Relaxed structures from a DFT study of these cases:
- a Si vacancy with added H near the interface of Si3N4 on Si(001)
- a Si vacancy near the interface of Si3N4 on Si(001)

They can include metastable forms and reference structures, such as a clean host or a free molecule. Learned potentials proposed many of the starting structures, and made any amorphous part.

A periodic cell (H19N72Si162, charge -1), relaxed in r2SCAN:
253
Lattice="11.5491 0 0 0 11.5491 0 0.5542 0.4135 28.1478" pbc="T T T"
N 6.819 3.541 0.028
Si 6.557 8.957 0.024
N 11.367 5.066 0.107
N 6.537 10.643 0.121
H 0.036 6.04 0.283
N 4.003 3.993 0.436
N 4.13 0.252 0.548
Si 9.702 0.456 0.801
Si 9.75 8.468 0.906
Si 9.894 4.558 0.993
Si 2.45 3.502 1.135
Si 5.598 3.814 1.21
Si 2.522 11.543 1.218
Si 2.812 7.719 1.348
Si 5.613 11.419 1.399
Si 5.216 7.831 1.55
Si 9.951 2.353 2.237
Si 2.108 5.664 2.38
Si 9.761 6.382 2.395
Si 5.87 5.799 2.535
Si 9.644 10.168 2.474
Si 5.962 1.915 2.575
Si 2.157 9.642 2.577
Si 2.249 1.82 2.692
Si 5.704 9.675 2.931
Si 8.013 2.123 3.742
Si 0.163 6.012 3.747
Si 0.188 2.11 3.813
Si 7.867 6.01 3.805
Si 0.095 9.836 3.796
Si 3.955 5.736 3.922
Si 7.826 9.797 3.955
Si 4.122 1.895 4.065
Si 3.834 9.695 4.236
Si 0.16 0.175 5.229
Si 7.889 0.215 5.247
Si 0.169 4.05 5.167
Si 7.924 4.023 5.16
Si 0.156 7.873 5.197
Si 4.035 3.878 5.332
Si 7.841 7.839 5.282
Si 3.94 7.658 5.358
Si 3.994 11.629 5.511
Si 9.802 0.109 6.645
Si 2.062 3.955 6.618
Si 6.007 3.955 6.603
Si 9.814 3.968 6.589
Si 9.793 7.783 6.618
Si 2.012 0.132 6.73
Si 6.002 0.118 6.713
Si 2.018 7.772 6.671
Si 5.922 7.763 6.657
Si 9.805 2.048 8.012
Si 5.968 2.067 8.033
Si 2.058 5.847 8.026
Si 5.962 5.836 8.023
Si 9.802 5.854 8.014
Si 2.066 9.694 8.03
Si 5.958 9.689 8.021
Si 9.797 9.696 8.014
Si 2.047 2.068 8.05
Si 4.014 2.044 9.381
Si 7.876 2.027 9.405
Si 11.71 2.033 9.435
Si 4.011 5.844 9.372
Si 7.873 5.812 9.405
Si 11.717 5.821 9.413
Si 4.016 9.681 9.374
Si 7.862 9.651 9.399
Si 11.718 9.653 9.414
Si 4.015 11.617 10.7
Si 7.835 11.612 10.719
Si 11.744 11.604 10.732
Si 4.003 3.949 10.787
Si 7.886 3.914 10.84
Si 11.743 3.94 10.835
Si 4.016 7.745 10.77
Si 7.851 7.716 10.783
Si 11.738 7.716 10.806
Si 9.784 11.584 12.014
Si 9.779 7.705 12.124
Si 2.136 11.574 12.105
Si 5.9 11.556 12.106
Si 2.127 3.93 12.235
Si 5.906 3.886 12.181
Si 9.839 3.923 12.207
Si 2.13 7.714 12.199
Si 5.919 7.68 12.18
Si 9.865 1.9 13.422
Si 9.827 9.678 13.362
Si 2.14 1.926 13.5
Si 5.83 1.91 13.491
Si 5.921 9.622 13.51
Si 2.069 9.668 13.508
Si 5.901 5.762 13.637
Si 9.826 5.855 13.6
Si 2.173 5.829 13.694
Si 7.867 1.899 14.611
Si 7.942 9.641 14.745
Si 11.648 10.095 14.742
Si 11.775 1.892 14.831
Si 3.999 9.559 14.917
Si 3.951 1.837 15.016
Si 7.862 5.753 14.961
Si 11.754 6.037 15
Si 4.082 5.691 15.227
Si 11.638 3.896 16.04
Si 7.902 11.618 16.02
Si 7.843 3.661 16.113
Si 11.77 8.229 16.116
Si 8.012 7.767 16.191
Si 3.937 11.393 16.375
Si 4.378 7.768 16.47
Si 3.941 3.592 16.644
Si 0.367 0.685 16.872
Si 9.774 3.171 17.332
N 1.459 8.81 17.264
H 1.461 6.386 17.444
Si 9.882 8.212 17.442
H 9.677 9.715 17.387
Si 1.843 10.559 17.398
Si 9.65 0.674 17.473
Si 6.066 11.561 17.485
Si 6.32 8.392 17.603
Si 6.147 3.131 17.668
Si 1.637 3.338 17.694
N 3.698 7.624 18.115
N 0.977 1.789 18.291
Si 1.997 7.486 18.261
N 6.301 10.023 18.29
N 6.284 1.473 18.498
N 9.782 4.084 18.886
N 6.643 4.282 18.938
N 1.307 4.551 18.923
N 6.191 7.328 18.989
H 7.061 10.069 18.984
N 4.085 5.188 19.347
Si 4.608 6.854 19.371
H 7.019 6.961 19.435
H 3.355 9.361 19.373
Si 9.978 11.132 19.563
Si 8.213 4.092 19.677
Si 11.317 4.353 19.748
Si 9.925 8.693 19.735
Si 1.374 10.435 19.67
N 11.263 9.867 19.766
Si 0.594 1.492 20.012
Si 2.445 5.243 20.016
N 1.808 6.898 19.962
N 2.639 9.374 20.093
Si 6.412 1.722 20.23
Si 5.352 4.33 20.154
N 8.789 10.04 20.157
N 10.571 0.875 20.451
H 9.887 1.622 20.555
N 7.822 2.65 20.642
N 5.085 2.755 20.68
N 11.952 3.022 20.653
N 1.604 11.798 20.748
H 6.11 8.884 20.932
N 9.203 7.764 21.027
N 8.362 5.087 21.103
N 4.191 7.265 21.072
Si 2.64 7.976 21.06
H 3.804 10.174 21.163
N 10.98 5.214 21.261
N 6.004 0.662 21.549
Si 8.296 9.238 21.62
N 2.862 4.744 21.683
N 5.683 5.147 21.657
H 6.492 5.755 21.683
Si 9.569 6.192 21.704
N 6.57 9.332 21.724
Si 8.26 3.636 22.012
Si 11.209 3.607 22.035
Si 4.208 5.87 22.145
N 3.968 10.635 22.064
Si 4.879 1.899 22.161
Si 2.613 11.743 22.193
N 3.154 1.821 22.32
Si 5.689 10.697 22.328
N 9.762 2.89 22.41
H 11.4 8.876 22.388
Si 2.449 3.353 22.712
N 2.252 8.305 22.677
H 10.941 11.694 22.78
N 11.2 8.027 22.906
N 0.798 3.194 23.193
N 8.904 9.574 23.247
N 9.276 6.431 23.447
N 7.934 3.849 23.728
Si 1.09 7.575 23.673
N 2.019 11.047 23.709
N 5.41 2.096 23.826
Si 9.774 8.115 23.811
N 10.827 11.6 23.792
N 8.201 1.018 23.876
Si 9.089 2.484 23.92
N 4.17 6.119 23.871
N 1.348 5.955 24.014
Si 2.647 9.431 23.97
N 6.076 10.897 24.027
H 4.331 7.973 24.201
Si 9.181 11.133 24.175
N 3.084 3.702 24.259
H 0.554 5.49 24.447
Si 6.571 0.96 24.467
Si 8.352 5.358 24.495
N 4.227 8.937 24.518
Si 2.786 5.353 24.709
Si 0.744 11.655 24.733
Si 11.98 2.869 24.808
N 7.013 6.354 24.879
Si 4.407 2.897 25.02
Si 5.441 5.747 24.977
N 1.399 8.602 25.036
N 10.279 2.595 25.066
Si 5.48 9.824 25.232
N 1.261 1.594 25.51
N 10.111 8.452 25.509
N 5.182 4.24 25.746
N 11.928 4.215 25.863
N 8.79 10.879 25.856
N 9.073 4.92 26.031
Si 11.707 9.1 26.125
N 11.891 10.787 26.098
N 6.555 1.069 26.212
Si 10.305 3.798 26.247
N 3.889 1.82 26.283
N 6.966 8.874 26.275
Si 8.822 9.259 26.33
Si 6.743 7.122 26.439
N 2.773 5.429 26.461
N 5.146 6.612 26.542
N 4.697 10.637 26.479
Si 2.272 1.785 26.921
H 3.917 10.14 26.887
Si 7.976 0.416 27.041
Si 4.994 0.697 26.969
Si 4.405 5.144 27.045
Si 1.388 4.655 27.144
H 10.306 3.293 27.621
Si 8.539 5.101 27.696
N 7.741 6.6 27.697
Si 11.99 11.097 27.784
N 9.017 1.346 27.916
N 2.024 3.251 27.916
N 11.627 9.257 27.931
N 8.849 9.01 28.036
N 2.017 11.935 27.967
H 7.723 2.99 28.128
H 8.348 7.324 28.075
H 2.976 8.287 28.064

A periodic cell (H19N72Si162, charge +1), relaxed in HSE06:
253
Lattice="11.5491 0 0 0 11.5491 0 0.5542 0.4135 28.1478" pbc="T T T"
N 6.829 3.536 0.034
Si 6.549 8.947 0.019
N 11.379 5.038 0.112
N 6.527 10.633 0.117
H 0.022 6.022 0.252
N 4.011 3.996 0.439
N 4.129 0.238 0.547
Si 9.697 0.449 0.797
Si 9.739 8.469 0.906
Si 9.902 4.544 0.989
Si 2.463 3.498 1.131
Si 5.604 3.813 1.208
Si 2.524 11.539 1.217
Si 2.817 7.713 1.37
Si 5.61 11.41 1.397
Si 5.216 7.824 1.561
Si 9.951 2.347 2.233
Si 2.115 5.653 2.382
Si 9.768 6.376 2.385
Si 5.877 5.794 2.535
Si 9.646 10.17 2.473
Si 5.962 1.911 2.571
Si 2.164 9.642 2.584
Si 2.257 1.818 2.692
Si 5.707 9.673 2.932
Si 8.014 2.122 3.737
Si 0.168 6.01 3.741
Si 0.191 2.111 3.807
Si 7.874 6.011 3.8
Si 0.099 9.836 3.792
Si 3.962 5.735 3.921
Si 7.83 9.801 3.953
Si 4.129 1.898 4.066
Si 3.839 9.699 4.238
Si 0.163 0.177 5.22
Si 7.894 0.218 5.242
Si 7.927 4.026 5.155
Si 0.171 4.051 5.161
Si 0.16 7.875 5.187
Si 4.045 3.882 5.335
Si 7.846 7.842 5.274
Si 3.946 7.659 5.351
Si 4 0.084 5.511
Si 9.806 0.113 6.636
Si 2.065 3.96 6.611
Si 6.017 3.962 6.608
Si 9.817 3.97 6.583
Si 5.927 7.772 6.649
Si 9.798 7.787 6.607
Si 2.014 0.138 6.721
Si 6.01 0.123 6.708
Si 2.022 7.777 6.659
Si 2.053 2.074 8.041
Si 5.978 2.068 8.031
Si 9.807 2.05 8.002
Si 2.061 5.855 8.015
Si 5.97 5.854 8.023
Si 9.804 5.861 8.003
Si 2.072 9.7 8.015
Si 5.963 9.696 8.016
Si 9.799 9.699 8.002
Si 4.019 2.05 9.37
Si 7.887 2.03 9.404
Si 11.711 2.047 9.419
Si 7.885 5.824 9.405
Si 11.717 5.824 9.399
Si 4.01 5.851 9.362
Si 4.017 9.692 9.363
Si 7.87 9.662 9.393
Si 11.723 9.659 9.395
Si 4.026 11.627 10.692
Si 7.838 11.614 10.723
Si 11.751 11.611 10.704
Si 7.886 3.923 10.83
Si 11.742 3.949 10.824
Si 4.011 3.955 10.77
Si 7.845 7.736 10.783
Si 11.742 7.725 10.789
Si 4.034 7.759 10.757
Si 9.809 11.625 12.001
Si 9.794 7.692 12.118
Si 2.13 11.619 12.078
Si 5.901 11.567 12.109
Si 2.132 3.933 12.205
Si 5.909 3.898 12.166
Si 9.838 3.938 12.192
Si 2.13 7.679 12.177
Si 5.92 7.688 12.187
Si 9.755 9.719 13.35
Si 9.841 1.927 13.423
Si 5.822 1.929 13.477
Si 2.143 1.95 13.499
Si 5.917 9.634 13.509
Si 2.189 9.696 13.459
Si 5.905 5.765 13.629
Si 9.812 5.857 13.608
Si 2.198 5.809 13.683
Si 11.711 9.377 14.523
Si 7.847 1.916 14.612
Si 11.761 1.935 14.806
Si 7.911 9.643 14.78
Si 3.956 1.869 15.006
Si 7.852 5.757 14.97
Si 11.768 5.955 14.965
Si 4.028 9.556 14.964
Si 4.093 5.684 15.218
Si 7.873 11.636 16.018
Si 7.822 3.666 16.122
Si 11.622 3.875 16.059
Si 7.992 7.769 16.201
Si 0.346 7.955 16.391
Si 3.933 11.438 16.362
Si 4.326 7.73 16.491
Si 3.947 3.611 16.647
Si 11.855 0.791 16.908
Si 9.746 3.181 17.347
N 1.508 8.928 17.266
H 9.788 9.746 17.264
Si 9.864 8.246 17.442
Si 1.823 10.66 17.357
Si 9.599 0.695 17.493
Si 6.048 11.571 17.498
Si 6.271 8.39 17.61
Si 6.138 3.129 17.691
Si 1.656 3.391 17.685
H 1.077 6.774 17.698
N 3.64 7.533 18.104
N 0.992 1.819 18.258
N 6.249 10.024 18.291
N 6.278 1.473 18.506
Si 1.999 7.77 18.524
N 9.772 4.095 18.88
N 6.632 4.273 18.95
N 1.294 4.604 18.896
N 6.155 7.31 18.968
H 6.972 10.058 19.019
N 4.072 5.161 19.365
Si 4.58 6.822 19.373
H 6.979 6.99 19.453
H 3.352 9.567 19.55
Si 1.289 10.454 19.624
Si 9.942 11.14 19.567
Si 8.204 4.093 19.688
Si 11.311 4.366 19.74
Si 9.875 8.705 19.736
N 11.215 9.87 19.718
N 2.464 9.195 19.874
Si 0.605 1.496 19.991
Si 2.435 5.241 20.043
N 1.802 6.872 20.085
Si 6.421 1.722 20.245
Si 5.343 4.312 20.175
N 8.765 10.049 20.175
N 10.586 0.883 20.416
H 9.916 1.631 20.578
N 7.83 2.649 20.641
N 0.422 3.028 20.624
N 5.091 2.735 20.696
N 1.615 11.772 20.706
H 4.109 10.726 20.846
N 9.196 7.763 21.024
N 8.364 5.083 21.108
N 4.209 7.272 21.079
Si 2.657 7.966 21.129
H 6.06 8.746 21.074
N 10.974 5.199 21.256
N 6.016 0.643 21.549
Si 8.291 9.228 21.643
N 2.879 4.716 21.688
N 5.685 5.144 21.653
H 6.515 5.719 21.691
Si 9.571 6.189 21.714
N 6.57 9.305 21.753
N 3.974 10.631 21.851
Si 8.281 3.627 22.015
Si 11.221 3.595 22.024
Si 4.882 1.872 22.174
Si 4.214 5.852 22.152
Si 2.619 11.704 22.17
N 3.153 1.786 22.308
Si 5.687 10.673 22.327
N 9.777 2.866 22.395
H 11.411 8.857 22.412
Si 2.461 3.328 22.715
N 2.255 8.308 22.718
H 10.95 11.688 22.787
N 11.2 8 22.908
N 0.808 3.175 23.177
N 8.92 9.57 23.25
N 9.271 6.429 23.447
N 7.961 3.835 23.721
Si 1.083 7.543 23.686
N 2.057 11.009 23.691
N 5.418 2.085 23.825
Si 9.776 8.105 23.818
N 10.849 11.586 23.795
N 8.213 1.002 23.879
Si 9.106 2.466 23.915
N 4.177 6.106 23.869
N 1.361 5.929 24.014
N 6.051 10.892 24.019
Si 2.613 9.389 24.05
H 4.343 7.987 24.162
Si 9.2 11.124 24.188
N 3.093 3.676 24.259
Si 6.578 0.947 24.466
Si 8.36 5.345 24.5
H 0.58 5.46 24.465
N 4.232 8.949 24.481
Si 2.8 5.328 24.711
Si 0.774 11.644 24.726
Si 11.996 2.856 24.8
N 7.018 6.333 24.883
Si 4.416 2.878 25.027
Si 5.443 5.736 24.981
N 10.297 2.589 25.055
N 1.381 8.568 25.06
Si 5.486 9.815 25.239
N 1.284 1.58 25.497
N 10.105 8.45 25.511
N 5.178 4.23 25.744
N 11.943 4.2 25.856
N 8.793 10.869 25.859
N 9.086 4.91 26.029
Si 11.687 9.097 26.138
N 11.92 10.775 26.09
N 6.556 1.045 26.205
Si 10.319 3.787 26.245
N 3.9 1.799 26.282
N 6.961 8.866 26.269
Si 8.814 9.252 26.333
Si 6.746 7.108 26.438
N 2.779 5.416 26.458
N 5.147 6.602 26.534
N 4.694 10.615 26.483
Si 2.285 1.773 26.922
H 3.943 10.105 26.925
Si 7.975 0.405 27.045
Si 5 0.673 26.971
Si 4.407 5.134 27.045
Si 1.399 4.636 27.143
H 10.312 3.275 27.619
Si 8.545 5.093 27.693
N 7.745 6.592 27.695
Si 11.989 11.097 27.778
N 9.011 1.335 27.92
N 2.043 3.239 27.913
N 11.607 9.266 27.927
N 8.838 9 28.035
N 2.014 11.932 27.971
H 7.731 2.986 28.135
H 8.347 7.319 28.071
H 2.979 8.285 28.088

A periodic cell (H19N72Si162, net moment 1 μB), relaxed in HSE06:
253
Lattice="11.5491 0 0 0 11.5491 0 0.5542 0.4135 28.1478" pbc="T T T"
N 6.83 3.535 0.035
Si 6.551 8.945 0.018
N 11.38 5.035 0.113
N 6.528 10.63 0.116
H 0.028 6.017 0.26
N 4.012 3.993 0.439
N 4.13 0.235 0.547
Si 9.698 0.447 0.797
Si 9.741 8.467 0.905
Si 9.903 4.542 0.991
Si 2.463 3.496 1.132
Si 5.605 3.811 1.21
Si 2.524 11.537 1.218
Si 2.818 7.714 1.369
Si 5.611 11.408 1.397
Si 5.218 7.824 1.561
Si 9.952 2.344 2.233
Si 2.115 5.654 2.382
Si 9.768 6.375 2.385
Si 5.877 5.793 2.537
Si 9.647 10.168 2.473
Si 5.962 1.909 2.572
Si 2.164 9.642 2.586
Si 2.256 1.816 2.692
Si 5.708 9.672 2.933
Si 8.015 2.121 3.737
Si 0.168 6.01 3.743
Si 0.191 2.11 3.808
Si 7.875 6.01 3.801
Si 0.099 9.836 3.795
Si 3.961 5.736 3.921
Si 7.83 9.8 3.955
Si 4.127 1.896 4.065
Si 3.84 9.699 4.24
Si 0.162 0.177 5.224
Si 7.894 0.218 5.244
Si 7.928 4.024 5.154
Si 0.17 4.051 5.162
Si 0.16 7.875 5.191
Si 4.04 3.88 5.332
Si 7.846 7.841 5.277
Si 3.945 7.659 5.353
Si 3.999 0.085 5.513
Si 9.805 0.114 6.64
Si 2.063 3.96 6.612
Si 6.014 3.961 6.599
Si 9.817 3.971 6.585
Si 9.797 7.787 6.612
Si 2.013 0.138 6.725
Si 6.008 0.124 6.71
Si 2.021 7.778 6.664
Si 5.927 7.771 6.651
Si 2.049 2.076 8.044
Si 5.974 2.074 8.029
Si 9.806 2.052 8.006
Si 5.967 5.845 8.016
Si 2.058 5.854 8.018
Si 9.804 5.86 8.007
Si 2.069 9.701 8.022
Si 5.962 9.697 8.016
Si 9.798 9.701 8.008
Si 7.881 2.036 9.404
Si 11.709 2.046 9.427
Si 4.018 2.055 9.371
Si 7.877 5.821 9.399
Si 11.717 5.83 9.406
Si 4.014 5.851 9.358
Si 4.018 9.691 9.366
Si 7.867 9.661 9.396
Si 11.721 9.661 9.404
Si 4.021 11.631 10.69
Si 7.833 11.62 10.719
Si 11.746 11.614 10.718
Si 7.887 3.926 10.835
Si 4.007 3.959 10.774
Si 11.74 3.951 10.828
Si 7.847 7.726 10.778
Si 11.74 7.728 10.799
Si 4.028 7.752 10.754
Si 9.792 11.619 12.005
Si 9.781 7.709 12.116
Si 2.136 11.609 12.087
Si 5.896 11.567 12.107
Si 2.127 3.943 12.215
Si 5.907 3.901 12.169
Si 9.839 3.946 12.203
Si 2.138 7.707 12.179
Si 5.919 7.689 12.179
Si 9.766 9.706 13.337
Si 9.847 1.927 13.423
Si 5.824 1.93 13.479
Si 2.14 1.951 13.495
Si 5.909 9.633 13.509
Si 2.148 9.688 13.461
Si 5.903 5.771 13.63
Si 9.822 5.873 13.61
Si 2.186 5.831 13.683
Si 7.852 1.92 14.614
Si 11.681 9.745 14.626
Si 11.764 1.945 14.815
Si 7.916 9.654 14.757
Si 4.005 9.563 14.944
Si 3.953 1.868 15.004
Si 7.855 5.767 14.964
Si 11.769 6.017 14.991
Si 4.085 5.695 15.215
Si 7.879 11.636 16.016
Si 7.83 3.674 16.121
Si 11.63 3.907 16.054
Si 7.984 7.783 16.194
Si 11.84 8.106 16.267
Si 3.935 11.433 16.357
Si 4.309 7.745 16.492
Si 3.945 3.613 16.642
Si 11.876 0.773 16.896
Si 9.759 3.184 17.34
N 1.499 8.908 17.261
H 9.706 9.753 17.326
Si 9.858 8.249 17.436
Si 1.827 10.638 17.352
Si 9.615 0.693 17.48
Si 6.05 11.572 17.49
Si 6.261 8.394 17.599
Si 6.141 3.132 17.685
Si 1.653 3.385 17.686
H 1.094 6.712 17.743
N 3.633 7.536 18.11
N 0.988 1.818 18.263
N 6.247 10.027 18.289
N 6.277 1.476 18.505
Si 1.966 7.712 18.495
N 9.779 4.088 18.885
N 1.305 4.585 18.913
N 6.638 4.273 18.952
N 6.152 7.315 18.963
H 6.984 10.058 19.003
N 4.077 5.162 19.374
Si 4.577 6.827 19.368
H 6.98 6.979 19.428
H 3.35 9.531 19.521
Si 1.299 10.442 19.619
Si 9.948 11.136 19.556
Si 8.211 4.088 19.686
Si 11.318 4.356 19.744
Si 9.88 8.698 19.729
N 11.219 9.866 19.721
N 2.467 9.192 19.889
Si 0.605 1.489 19.988
Si 2.44 5.234 20.05
N 1.805 6.857 20.103
Si 6.422 1.722 20.24
Si 5.35 4.314 20.176
N 8.77 10.045 20.171
N 10.587 0.874 20.42
H 9.915 1.625 20.564
N 7.831 2.646 20.643
N 0.42 3.018 20.634
N 5.095 2.737 20.699
N 1.616 11.766 20.708
H 4.087 10.652 20.859
N 9.203 7.762 21.029
N 8.368 5.08 21.109
N 4.217 7.27 21.085
Si 2.66 7.96 21.124
H 6.069 8.752 21.065
N 10.976 5.192 21.263
N 6.018 0.643 21.549
Si 8.298 9.227 21.636
N 2.887 4.708 21.697
N 5.694 5.138 21.661
H 6.515 5.727 21.686
Si 9.575 6.185 21.712
N 6.575 9.304 21.753
N 3.977 10.623 21.87
Si 8.28 3.626 22.015
Si 11.22 3.59 22.027
Si 4.22 5.849 22.15
Si 4.884 1.87 22.171
Si 2.619 11.7 22.165
N 3.155 1.781 22.313
Si 5.691 10.673 22.323
N 9.776 2.864 22.401
H 11.412 8.845 22.398
Si 2.463 3.323 22.716
N 2.26 8.302 22.72
H 10.95 11.69 22.785
N 11.204 7.998 22.911
N 0.809 3.172 23.183
N 8.922 9.569 23.25
N 9.272 6.427 23.449
N 7.96 3.833 23.725
Si 1.088 7.542 23.685
N 2.057 11.009 23.693
N 5.419 2.082 23.827
Si 9.777 8.104 23.815
N 10.85 11.587 23.795
N 8.214 1.001 23.882
Si 9.105 2.466 23.918
N 4.179 6.101 23.872
N 1.363 5.927 24.018
Si 2.616 9.388 24.043
N 6.053 10.89 24.019
H 4.344 7.984 24.164
Si 9.201 11.122 24.186
N 3.092 3.671 24.264
Si 6.578 0.945 24.465
Si 8.362 5.343 24.499
H 0.579 5.458 24.463
N 4.232 8.944 24.49
Si 2.802 5.324 24.71
Si 0.775 11.641 24.724
Si 11.996 2.853 24.803
N 7.019 6.33 24.885
Si 4.417 2.875 25.027
Si 5.444 5.731 24.981
N 10.296 2.586 25.06
N 1.383 8.568 25.06
Si 5.486 9.814 25.237
N 1.283 1.577 25.5
N 10.107 8.447 25.51
N 5.18 4.226 25.746
N 11.942 4.196 25.86
N 8.794 10.867 25.859
N 9.087 4.909 26.031
Si 11.688 9.095 26.135
N 11.919 10.773 26.089
N 6.557 1.044 26.206
Si 10.318 3.785 26.247
N 3.901 1.795 26.283
N 6.963 8.863 26.269
Si 8.816 9.249 26.332
Si 6.747 7.105 26.439
N 2.781 5.413 26.459
N 5.149 6.597 26.537
N 4.698 10.613 26.484
Si 2.286 1.771 26.921
H 3.943 10.104 26.92
Si 7.976 0.402 27.044
Si 5.001 0.671 26.972
Si 4.408 5.13 27.045
Si 1.4 4.634 27.144
H 10.311 3.273 27.621
Si 8.547 5.091 27.694
N 7.746 6.591 27.696
Si 11.989 11.095 27.777
N 9.011 1.332 27.921
N 2.044 3.236 27.914
N 11.609 9.264 27.926
N 8.84 8.998 28.034
N 2.015 11.928 27.971
H 7.732 2.985 28.136
H 8.349 7.317 28.071
H 2.983 8.288 28.087
